BiTl2NaF6 (Fm-3m, cubic) by DD-r2SCANH with spin-orbit coupling => excess of the least direct gap over the band gap by DD-r2SCANH 0.00 eV
K2SnGe2O7 (C2/c) by r2SCAN => density 4.54 g/cm³, energy above competing phases -11 meV/atom, cohesive energy 4.66 eV/atom
V11Rb6O28 (P1, triclinic) by r2SCAN+U (remark: the magnetic order is undecided) => largest atomic moment 1.40 μB, magnetisation 0.08 T
AgPN2 (I-42d) by HSE06 => calculated least direct gap 4.16 eV
YGeB (P-6m2, hexagonal) by r2SCAN => shear modulus 88 GPa, Young's modulus 212 GPa
CoMgGe (Imma, orthorhombic) by r2SCAN => volume 14.4 Å³/atom
Ga2NaH7 (P2_1, monoclinic) by r2SCAN => net magnetic moment 0.00 μB/atom
Ca2MgP2 (Cmc21) by HSE06 => calculated least direct gap 2.39 eV, density 2.34 g/cm³, energy above competing phases -10 meV/atom
Ni3K2F9 (P-3m1, trigonal) by r2SCAN+U => formation energy -2.43 eV/atom
BeLaCl5 (C2/c, monoclinic) by r2SCAN+rVV10 => net magnetic moment 0.00 μB/atom
NiWB2 (Pnma, orthorhombic) by LDA => formation energy -0.41 eV/atom
IrTeCl (P2_13, cubic) by HSE06 => calculated least direct gap 0.85 eV
Zr4NiS8 (P2_1/m, monoclinic) by PBEsol+DMFT at 600 K with a fixed double counting, paramagnetic => paramagnet's gap by DMFT 0.4 eV, largest instantaneous local moment along one axis by DMFT 1.02 μB, paramagnet's largest lasting local moment along one axis by DMFT 0.0 μB
K3RbO2 (P-4m2, tetragonal), start: HSE06 by GW (G₀W₀@HSE06) => calculated band gap 3.93 eV
copper(I) bromide (CuBr) (P6_3/mmc, hexagonal) by r2SCAN+rVV10 => formation energy -0.27 eV/atom; vs experimental value: CuBr (F-43m): formation enthalpy -104.6 kJ/mol (298 K)
Tc3Fe (P63/mmc) by r2SCAN => volume 13.5 Å³/atom
In2Eu (P6/mmm, hexagonal) by PBE => formation energy -0.46 eV/atom
NpRh2Sn (Fm-3m), no spin by r2SCAN => calculated band gap 0.00 eV; vs experimental value: NpRh2Sn (Fm-3m): band gap 0 eV (a metal, no gap)
Al3ZnGd6 (Cmm2, orthorhombic) by PBE => largest atomic moment 7.41 μB, magnetisation 2.07 T, size of the spin polarisation at Fermi level 11 %, lead of parallel spins over the best other order 14 meV per magnetic atom
BaCoON (P31) by r2SCAN linear response => magnon bandwidth by linear response 413 meV, Curie-Weiss temperature by linear response -1770 K, magnon speed by linear response 145.0 km/s
Sn4AuKCs4 (I-4, tetragonal) by r2SCAN => calculated band gap 1.20 eV
cesium sodium bismuth chloride (Cs2NaBiCl6) (Fm-3m, cubic) by an optimally tuned hybrid (PBE-based, with a spin-orbit correction) => calculated excess of the least direct gap over the band gap, by the optimally tuned hybrid 0.34 eV
Sn4AuRb5 (P-1, triclinic) by HSE06 => calculated least direct gap 1.34 eV
LaEr3CO4 (Cmc21) by PBE => density 8.81 g/cm³, energy above competing phases 33 meV/atom
NdLiTeS (0001) surface (R-3m, rhombohedral) by r2SCAN => surface energy 0.25 J/m2
Ra3Ho4O9 (R32) by r2SCAN => volume 17.3 Å³/atom
FeCu4Ge2S7 (C2, monoclinic) by r2SCAN => formation energy -0.45 eV/atom
Mg3ZnS4 (P-43m) by r2SCAN => density 2.53 g/cm³, energy above competing phases 35 meV/atom, cohesive energy 3.77 eV/atom
BaRbCl3 (R-3, rhombohedral) by r2SCAN => density 2.76 g/cm³, energy above competing phases 60 meV/atom, cohesive energy 3.94 eV/atom
Cu4Nb5Si4 (I4/m, tetragonal) by PBE => density 7.29 g/cm³, energy above competing phases -53 meV/atom, cohesive energy 5.68 eV/atom, states at Fermi level 0.31 per eV per atom
LuSbO2S (P2/c) by PBE => calculated least direct gap 1.33 eV
P4S3Br2 (P2_1/m, monoclinic) by r2SCAN+D4 => formation energy -0.18 eV/atom